With SevenNet-l3i5 (machine-learned potential), we obtain for orthorhombic La2Co4Si3Ge in Amm2, #38 a polycrystalline shear modulus in the Voigt-Reuss-Hill approximation of 46.67 GPa, a VRH Young's modulus of 123.7 GPa, a maximum zone-centre vibrational frequency of the computational cell of 344.7 1/cm, a mixing enthalpy with respect to I4/mmm LaCo2Ge2 and I4/mmm LaCo2Si2 of -0.742 meV per atom, a Poisson's ratio (Voigt–Reuss–Hill average) of 0.326 and an isotropic aggregate V_P of 5.158 km s⁻¹.

With PET-OMat-S (machine-learned potential), we obtain for Ti4MoAl3 in I4/mmm a polycrystalline shear modulus in the Voigt-Reuss-Hill approximation of 38.92 GPa, a VRH Young's modulus of 105.9 GPa, an elastic stiffness c11 of 215.0 GPa, an elastic stiffness c12 of 42.24 GPa, an elastic stiffness c13 of 119.9 GPa and an elastic stiffness c33 of 138.5 GPa.

With PET-MAD-S 1.6 (machine-learned potential), we obtain for trigonal InCdGaF6 in P312, #149 a polycrystalline shear modulus in the Voigt-Reuss-Hill approximation of 8.93 GPa, a VRH Young's modulus of 24.76 GPa, an elastic stiffness c11 of 71.58 GPa, an elastic stiffness c12 of 53.67 GPa, an elastic stiffness c13 of 24.84 GPa and an elastic stiffness c33 of 30.77 GPa.

With PET-OMat-S (machine-learned potential), we obtain for La2RuPd in P4/mmm a polycrystalline shear modulus in the Voigt-Reuss-Hill approximation of 18.11 GPa, a VRH Young's modulus of 50.42 GPa, an elastic stiffness c11 of 132.6 GPa, an elastic stiffness c12 of 46.78 GPa, an elastic stiffness c13 of 54.06 GPa and an elastic stiffness c33 of 125.6 GPa.